| formula | method | nearest-neighbour distance to As at the preferred adsorption site [Å] | adatom height at the lowest-energy site, relative to the outermost atom of the clean surface [Å] | Bader charge at the lowest-energy site [e] | unsigned Hirshfeld spin moment of the adatom in its ground-state adsorption site [Bohr magnetons] |
|---|---|---|---|---|---|
| a single Au adatom on bare GaAs(110) | r2SCAN+rVV10 | 2.51 | 0.71 | -0.29 | 0.27 |